Formula; Space group; System; Functional; Remark; Ionisation energy [eV]
Mg2AgGaS4 (100); #121; 8.5 Å thick; GGA-PBEsol; -; 6.3
YAuO2 (10-10); #194; 6.1 Å thick; GGA-PBEsol; -; 5.6
Zr2Se3Te; #9; 2D form, 1L nanosheet; r²SCAN+rVV10; -; 5.5
SrCuBiSe3 (010); #11; 8.2 Å thick; HSE06 hybrid DFT; -; 5.1
Cs2VOF5; I4mm; (100) surface, 9.3 Å film; HSE06 hybrid DFT; -; 9.0
InGaNAs (110); #26; 6.6 Å thick; N12; -; 4.9
SbAlTe3 (010); #11; 6.1 Å thick; r2SCAN meta-GGA; -; 5.5
Li2GeF6 (100); #136; 9.2 Å thick; HISS; -; 10.4
Ga5As2Sb3 (100); #119; 8.4 Å thick; GGA-PBEsol; -; 4.6
NaAcPb2S4; I4/mmm; (100) surface, 8.9 Å film; HSE06 hybrid DFT; -; 4.7
In2Ga2Se3Te; -; neutral Se vacancy (site 3 of 3) in a sheet, 32-atom cell; r2SCAN meta-GGA; doubtful; 5.7
In4AlP2Sb3; Cm; (010) surface, 6.5 Å film; HISS; -; 5.5
Rb3CrH6; Fm-3m; (110) surface, 6.2 Å film; HSE06 hybrid DFT; -; 4.6
TaTi2O6 (11-20); #162; 7.4 Å thick; HSE06 hybrid DFT; -; 4.6
BaMgS2; Pmmn; (001) surface, 9.4 Å film; r2SCAN meta-GGA; -; 4.6
SrBeSbH; P3m1; (11-20) surface, 12.6 Å film; r²SCAN+D3(BJ)-ATM; -; 4.4
AgCdInSe3 (010); #8; 6.4 Å thick; r2SCAN meta-GGA; -; 5.7
MgSc2SnO6; -; (10-10)-oriented film, about 9 Å thick, orientation given in the ordered crystal's axes, with aluminum in place of the outermost scandium; HISS; -; 7.1
BiSbTe3; #31; 2D form, 2-layer stack; r²SCAN+D4; -; 5.0
Ga6Te3SeS2; #8; 2D form, 2-layer stack; DFT-LDA; doubtful; 5.3
Pt3Sn2SeS9; Cm; sheet, 1 layer; SCAN+rVV10; doubtful; 6.1
ReTe2; #2; 2D form, 2-layer stack; r²SCAN+rVV10+SOC; -; 4.6
Sc2BiSbTe6; #8; 2D form, 2-layer stack; r²SCAN+rVV10; doubtful; 5.4
TeAsI; P21/m; sheet, 2 layers; r²SCAN+D3(BJ); -; 5.6